DFT results

At the MACE-MPA-0 (machine-learned potential) level, NaLaZr2O6 [P4/mmm] shows a volume of 14 Å³ per atom.
According to DFT (PBEsol), Ga5Sb2AsTe3 [Pmm2] has a bulk modulus of 38 GPa.
At the GLLB-SC level, beta-acetonitrile (ethanenitrile) (at 2 GPa) shows a hole mass (harmonic mean over directions) of 1.942 m_e.
According to GW (G0W0@HSE06), Cs1 N2 Sb1 [Fd-3m, No. 227] (at 1 GPa) has a calculated smallest direct gap of 2.145 eV.
According to optB86b-vdW, Ag1 Ru7 [Fm-3m, No. 225] (remark: doubtful) has a density of states within about 0.2 eV of the Fermi level of 1.276 states/eV per atom.
At the TM level, Hf1 N6 Sc5 [C2/m, No. 12] (-0.5% [100] uniaxial strain) shows a calculated band gap of 0.0 eV.
At the PET-OMat-S (machine-learned potential) level, Mg4 P2 Pb1 Sb2 [P4/mmm, No. 123] shows a volume of 28 Å³ per atom.
According to WC, Al2 Ga1 In1 Sb4 [P222, No. 16] has a calculated band gap of 0.0 eV.
At the r2SCAN+rVV10 level, Ti6Co5Ni [Immm] shows a density of states within about 0.4 eV of the Fermi level of 0.713 states/eV per atom, a spin polarisation near the Fermi level of 30.91 % and a largest spin moment on one atom of 1.425 μB.
According to HSE06 hybrid DFT, Mg2 S3 Te1 Zn2 [R3m, No. 160] (at the lattice parameters of Mg2Cd2S3Te) has a calculated band gap of 1.1 eV.
According to HSE06 hybrid DFT, Co3 Cu1 S4 Se4 [C2/m, No. 12] has a calculated band gap of 0.0 eV.
At the DFT-LDA level, Bi3 K1 Mg4 [P4/mmm, No. 123] shows a mean electron mass of 0.05 electron masses.